{"compound": "LiLaSe2", "space_group": "P2_1/c, no. 14", "method": "r²SCAN", "mean atomic volume [Å3/atom]": 25}